Calculated properties

[r²SCAN on r²SCAN+rVV10 geometries] clean β-Si3N4(10-10) surface, reacted SiH2Cl2 (split into ClH2Si (on N) and Cl (on Si)), 0.76 nm⁻² coverage (remark: other products may be lower): ΔVL on adsorption with respect to the adsorbate-free substrate = -0.02 eV
[ωB97M-V//ωB97X-D3(BJ)] gas-phase dissociative ionization e⁻ + TeCl(NHtBu) → Te(NHtBu) + Cl⁺ + 2 e⁻ (remark: not checked against measurements): thermochemical threshold at 0 K = 15.75 eV
[r²SCAN+rVV10//rev-vdW-DF2] HI adsorbed on Mo/Si-terminated tetragonal MoSi2(110) (remark: the same calculation in rev-vdW-DF2 missed its lab check): E_ads (negative if bound) = -0.83 eV
[RPBE//r²SCAN+rVV10] Si(111), with one OH on each top Si atom, reaction O-H* + Ti(NMe2)4 → O-Ti(NMe2)3* + HNMe2 (first ligand exchange), 1.15 nm² supercell (remark: r2SCAN+rVV10 missed its lab check on barriers; the saddle may be that of another motion): activation energy from an intermediate = 0.25 eV, relative energy of the TS (separated reactants = 0) = 0.74 eV, reverse barrier, largest rise from a minimum to a saddle = 0.11 eV, overall kinetic barrier (largest E_later − E_earlier over all pairs of states, counting desorption) = 0.74 eV
[LAK on r²SCAN geometries] amorphous oxide with a metal composition of In:Ga:Zn = 1:2:1, O atom (bonded to 1 In, 2 Ga and 1 Zn; 3.56 Å from the defect) at interstitial H (charge +1; as a hydroxyl; nearest metals Ga at 2.4 Å, Ga at 2.5 Å, In at 2.6 Å, Ga at 2.7 Å and In at 3.0 Å) (remark: such values missed their lab check; a learned potential made the glass): ¹⁷O quadrupole coupling C_Q (eQV_zz/h) = 1.65 MHz
[ωB97M-V/SMD//B3LYP-D4] first intermediate in the aqueous cleavage of the Si-Si bond of SiF3-SiF3 (a cluster model of silicon) by HF2⁻, 3 further explicit waters, etchant at 1 mol/L, associative path; at this point: adduct: Wiberg bond index of the Si–Si bond to the leaving group = 0.81, IAO-derived charge of the silicon center = 1.65 e, leaving Si atom charge (IAO) = 1.55 e
[PBE0-D3(BJ)/SMD//B3LYP-D4] aqueous acid attack by H3O⁺ on cluster-modeled AlAs (Al(OH)2(H2O)-AsH2) with hydrolytic Al-As bond rupture, cluster + 3 explicit waters, 1 mol dm⁻³ etchant, competing non-lowest path, hydrolytic cleavage (remark: this method missed its lab check; the metal has fewer neighbors than in many solids, so may react far more easily than its film; the metal may hold too few waters; ωB97M-V's barriers on metals are below measured ones): ΔG‡ at 25 °C (maximum rise in G from the reactants or any prior minimum) = 43.2 kJ mol⁻¹
[HSE06 on r²SCAN geometries] amorphous-phase Ga2O3, O atom (bonded to 3 Ga at 1.82 to 1.93 Å) (the lower in coupling of 2 such), quenched structure 7, no defects (remark: such values missed their lab check; a learned potential made the glass): ¹⁷O quadrupole coupling C_Q (eQV_zz/h) = 3.68 MHz
[RPBE//r²SCAN+rVV10] clean Si(001)-2×1 having a lone phosphorus atom in the subsurface position just under the site, reaction BH3(g) → BH2* + H* (dissociative adsorption) at the two atoms of one dimer (bare Si and bare Si), 2.36 nm² surface cell (remark: r2SCAN+rVV10 missed its lab check on barriers; a higher saddle may lie on the way; the saddle covers only a later part of the step; the saddle covers only part of the step): reverse barrier = 0.09 eV
[HSE06] m-hafnium(IV) oxide, complex of a Ba-for-Hf substitution and a W-for-Hf substitution, charge -1, spin 1/2, about C1 symmetry, nucleus: Hf with 7 O at 2.04 to 2.30 Å, 3.4 Å from the atom with the most spin (remark: hardly checked against measurements for such a metal; the isotropic part lacks core polarization): A_iso(¹⁷⁷Hf) = 25.8 MHz, dipolar ¹⁷⁷Hf hyperfine coupling constant T (A∥ = a_iso + 2T) = 1.07 MHz
[r²SCAN] amorphous oxide with a metal composition of In:Ga:Zn = 1:4:1, O atom (bonded to 1 In and 2 Ga; 3.14 Å from the defect) at an O vacancy (charge 0; the missing O was bonded to 2 Ga and 1 Zn; nearest metals Zn at 1.3 Å, Ga at 1.5 Å, Ga at 2.9 Å, Ga at 3.2 Å and Ga at 3.3 Å) (remark: not checked against measurements; a learned potential made the glass; with the core hole its sign may differ): O 1s binding energy shift without final-state effects, relative to the O average in the defect-free film = -0.43 eV, initial-state oxygen 1s core-electron binding energy minus that of the same atom without the defect = -0.15 eV
[binary-encounter-Bethe (BEB) theory on G0W0 levels//ωB97X-D3(BJ)] gaseous PhCHO, name: benzaldehyde (remark: not checked against measurements): electron-impact ionization rate constant (Maxwellian EEDF, Te = 2 eV) = 4.2e-16 m³/s, electron-impact ionization rate constant (Maxwellian EEDF, Te = 3 eV) = 3.3e-15 m³/s, electron-impact ionization rate constant (Maxwellian EEDF, Te = 5 eV) = 2.2e-14 m³/s, electron-impact ionization rate constant (Maxwellian EEDF, Te = 10 eV) = 1.1e-13 m³/s
[rev-vdW-DF2] the reaction WOCl4* → WCl4* + O* on Si-terminated tetragonal WSi2(112) precovered with 5.6 I per nm², 1.24 nm² cell (remark: this method missed its lab check on clean surfaces' barriers; the layer has a lower arrangement that the search missed; the barrier may be too high, as the path starts above the reactants' lowest state; the surface itself rearranges; the layer rearranges into a higher form than its reference, and a lower one may exist; may include a further rebuilding of the surface): ETS − E(gas-phase reactant) = 0.59 eV
[LDA on r²SCAN+rVV10 geometries] free-standing rutile (P42/mnm) GeO2(110) slab with 6 cation layers, 2×1 cell, bare faces, 2 lanthanum in place of germanium and 1 oxygen vacancy per 36 Å² cell, dopants in the first cation layer from the surface (remark: the same calculation in r2SCAN+rVV10 missed its lab check): relative energy of La at this site vs. the film center (negative if more stable here) = -1.028 eV per La
[DD-PBE0 on HSE06 geometries] tetragonal SrTiO3 (I4/mcm), Na on Sr's site next to Na on Sr's site, charge -1, spin 1/2, about C1 symmetry, nucleus: Na with 11 O at 2.60 to 2.97 Å, part of the defect, 6.19 Å from the atom with the most spin (remark: this charge is never the stable one; some of the distortion may be the host's own; the isotropic part lacks core polarization): isotropic ²³Na HFCC = -0.01 MHz, anisotropic HFCC b for Na-23 (A_parallel = a + 2b) = 0.08 MHz
[ωB97M-V//ωB97X-D3(BJ)] gas-phase protonolysis Al(CH3CH(CH3)O)(CH3)2 + N2H4 → Al(CH3CH(CH3)O)(NH2NH)(CH3) + CH4: ΔH of reaction at 298 K = -93.8 kJ mol⁻¹, reaction free energy ΔG at 100 °C and 1 bar = -75.6 kJ mol⁻¹, reaction free energy ΔG at 200 °C and 1 bar = -71.1 kJ mol⁻¹, reaction free energy ΔG at 300 °C and 1 bar = -66.6 kJ mol⁻¹, reaction free energy ΔG at 400 °C and 1 bar = -62.2 kJ mol⁻¹
[PBEsol] polar Pca2₁ ZrO2 with cation-site fractions of 6.25% Sr and 6.25% W, fully relaxed, one Zr28Sr2W2O64 special quasirandom structure (SQS), single-domain, x_1 along the long axis and x_3 along P, with P referenced to fluorite (remark: not checked against measurements): C44 = 73 GPa, C55 = 70 GPa, C66 = 104 GPa
[ωB97X-D3(BJ)] the transition state of the gas-phase ligand exchange TaH3I2 + SiH4 → TaH4I + SiH3I, singlet path: magnitude of the imaginary vibrational frequency = 243 cm⁻¹, Ta–Si bond length (additional bond between the reactants) = 2.65 angstrom, Mayer bond index of the additional Ta–Si bond joining the two reactants = 0.44, Ta–H bond length (additional bond between the reactants) = 2.06 angstrom, Mayer bond index of the additional Ta–H bond joining the two reactants = 0.22, Hirshfeld partial charge summed over the first reactant's atoms = -0.14 e
[HSE06 on r²SCAN geometries] amorphous oxide with a metal composition of In:Ga:Zn = 2:1:3, O atom (bonded to 3 In and 1 Zn; to 3 In without the defect; 3.10 Å from the defect) at interstitial H (charge -1; as a hydroxyl; nearest metals Zn at 2.5 Å, Zn at 2.6 Å, In at 2.8 Å, Ga at 3.0 Å and In at 3.2 Å) (remark: such values missed their lab check; a learned potential made the glass; it may ionize in a larger cell; metals trap two of the electrons, and in HSE06 such forms are almost never as stable as charge +1; includes a lasting rearrangement of the glass; the sign means little, as η is near 1): ¹⁷O quadrupole coupling C_Q (eQV_zz/h) = 2.35 MHz
[HSE06] an O vacancy with added F near the interface of orthorhombic Hf0.5Zr0.5O2(100) on amorphous Al2O3, 0.7 Å into the amorphous Al2O3 from interface 1 (remark: one site in one model; not checked against measurements): energy released on binding a free F atom, with the defect in charge state +1 both before and after = 6.81 eV, binding energy (positive if bound) relative to a free F atom (Fermi level at the CBM of orthorhombic Hf0.5Zr0.5O2) = 6.00 eV
[DD-r²SCAN] 2H-aluminium nitride, complex of a Ga-for-Al substitution and a N self-interstitial, global-minimum configuration found for each charge state (remark: not checked against measurements): lowest diagonal component of the elastic dipole tensor in its principal axes, for charge state +3 and a Fermi level at the valence band edge (positive if it swells the crystal) = 13.2 eV, elastic dipole tensor, middle principal component, q = +3, EF at VBM, positive if the defect expands the lattice = 14.2 eV, largest eigenvalue of the defect force-dipole tensor at charge +3, with the Fermi level at the valence band edge (positive when the defect expands the lattice) = 36.9 eV
[r²SCAN+rVV10] amorphous SiO2 with 4.1 OH/nm², band of the rock of CH2 bonded to two C (mixed with the skeletal bend at CH2 bonded to two C; the lower in wavenumber of 2 such; one mode per cell) at the reacting site after the step O-H* + SiMe3(NC4H8) → O-SiMe2(NC4H8)* + CH4, cell area 1.5 nm² (remark: such values missed their lab check in r2SCAN+rVV10; one small patch, and a learned potential made the glass; the product may have lower forms): harmonic normal-mode frequency = 577 cm⁻¹, harmonic frequency with H replaced by D = 473 cm⁻¹
[HSE06 on r²SCAN geometries] amorphous InGaO_x (In/Ga = 3/1), In atom (bonded to 6 O at 2.10 to 2.25 Å), quenched structure 5, no defects (remark: such values missed their lab check, which had only other elements; a learned potential made the glass): ¹¹⁵In quadrupolar coupling constant C_Q = 120 MHz
[HSE06 on r²SCAN geometries] diantimony tritelluride, knocked-on antimony atom, quintuple-layer tetradymite, 6 bonded Te, 140 atoms at 0 K with the r2SCAN+rVV10 lattice, PKA direction roughly 3° from [11-20], 43° from pointing at a bonded neighbour, its line passing 0.2 Å from the Sb atom 4.3 Å ahead, a single 7.57 eV recoil event (remark: not checked against measurements): highest potential energy of any trajectory frame, referenced to the ideal crystal = 5.78 eV
[r²SCAN] one Cl atom replacing one O atom in amorphous In-Ga-Zn oxide (In:Ga:Zn atomic ratio 10:1:1) (remark: a learned potential made the glass; not checked against measurements; a lower hop is often missed; one hop doesn't show how mobile it is): spread (standard deviation) across sites of the lowest one-hop diffusion barrier of Cl, charge +1 = 0.87 eV
[r²SCAN+rVV10 on r²SCAN geometries] freely suspended single-layer graphene, one impact of a neutral 25 eV F atom, incident along the normal, aimed at a point 0.1 Å from the highest C atom, on a line that passes 0.10 Å from C at the top and 1.36 Å from C at the top, slab at 0 K, at the moment of the greatest force on the projectile (remark: not checked against measurements; one trajectory, not a mean): E_pot relative to the resting slab plus the isolated projectile = 14.11 eV
[r²SCAN+rVV10] adsorbed Ta 2-mer on clean rutile-type TiO2(110), lowest in energy among the flat-lying isomers (remark: depends on the slab's thickness): closest Ta···Ta contact within the cluster = 3.03 angstrom, distance to the nearest surface O atom = 1.93 angstrom, sum of the Bader charges of the cluster atoms = 3.14 e, Σm_Hirshfeld over the cluster atoms (spin only) = 0.0 Bohr magnetons, adhesion energy relative to the free cluster frozen in its supported geometry (positive = bound) = 10.78 eV
[ωB97M-V/C-PCM//B3LYP-D4] aqueous SiH2F-GeH3 + F⁻ reaction (Si–Ge cleavage, SiGe cluster model), 3 additional explicit H₂O, etchant at 1 mol L⁻¹, associative reaction path (remark: this method missed its lab check; the change with temperature is unreliable; ωB97M-V's barriers for Ge and SiGe are far above those from measured etch rates): log10(k_Eyring/s⁻¹) per bond at 80 °C with 1 mol/L etchant = 6.0
[HSE06] cubic gallium monoarsenide, Ru interstitial defect, spin-polarized, total moment 0 μB at charge state +2 and 1 μB at charge state +1: (+1/+2) level relative to the valence band maximum = 0.24 eV, (+1/+2) level's depth below the conduction band minimum = 1.11 eV
[r²SCAN molecular dynamics] bare W(100) surface, one impact of a neutral 25 eV He atom, incidence ⊥ surface, two top-layer W atoms 1.16 and 1.63 Å off the incident axis, slab T = 0 K, depth from the top host atom (+ below, − above) (remark: one trajectory, not a mean): kinetic energy of the impinging particle at a simulation time of 400 fs = 0.44 eV
[PBEsol] Si at the Mo/β-Si3N4 coincidence phase boundary, (110) plane of Mo against (0001) plane of β-Si3N4, areal solute density 1/1.05 nm⁻², commensurate 15:2 surface cells, θ = 19.5°, ε(Si3N4) = 3.6%, 1.5% (remark: the same calculation in r2SCAN missed its lab check; an idealized interface, with no sites tried inside the Si3N4; the fracture surfaces are metastable; the parted face has a broken bond, near which the guest sits; includes a transfer of charge that parted faces wouldn't have): change in Griffith work of interfacial separation per solute atom (Rice-Wang, negative if embrittling), solute on the Si3N4 fracture surface = -0.75 eV
[RPBE//rev-vdW-DF2] Ir(211): BH2OC(CH3)(CHC(CH3)(O))* -> BHOC(CH3)(CHC(CH3)(O))* + H* (remark: the path may not begin at the reactant's pose; no saddle, as the path falls straight to the products): maximum energy along the proposed reaction path, relative to the gas-phase reactant = -0.95 eV